DFT results

| crystal | symmetry | case | theory | result |
|---|---|---|---|---|
| La2GaTe | R-3m | - | DFT-r2SCAN | ρλ figure of merit for basal-plane transport 20.80 10⁻¹⁶ Ω m²; ρ_0λ along c 70.05 10⁻¹⁶ Ω m² |
| SrZrPt2 | P4/mmm | - | DFT-r2SCAN | ρλ figure of merit for basal-plane transport 13.29 10⁻¹⁶ Ω m²; ρ_0λ along c 18.20 10⁻¹⁶ Ω m² |
| PtRu | R-3m, no. 166 | using the PtCu cell parameters | DFT-PBEsol | ρλ figure of merit for basal-plane transport 4.014 10⁻¹⁶ Ω m²; ρ_0λ along c 3.759 10⁻¹⁶ Ω m² |
| BaHf2As2 | I4/mmm, no. 139 | - | DFT-PBEsol | ρλ figure of merit for basal-plane transport 13.24 10⁻¹⁶ Ω m²; ρ_0λ along c 17.37 10⁻¹⁶ Ω m²; isotropic Poisson ratio (VRH) 0.266; longitudinal acoustic velocity (polycrystalline average) 3.419 km s⁻¹; transverse elastic wave velocity in the polycrystal 1.932 km s⁻¹; elastic Debye temperature θ_D 219.5 K |